Simulation summary

1. monoclinic Ag5LiF6 (C2/m, no. 12): r2SCAN Vzz at the Li nucleus -0.023 ×10²¹ V/m², electric field gradient asymmetry η at the lithium nucleus 0.02, magnitude of CQ(Li) 0.023 MHz, highest NQR transition frequency for Li 0.011 MHz
2. rhombohedral MnNa3K3I8 (R-3m, no. 166): r2SCAN+U+rVV10 energy above the convex hull 24 meV per atom, calculated density 3.59 g/cc, formation enthalpy with spin-orbit coupling -1.397 eV atom⁻¹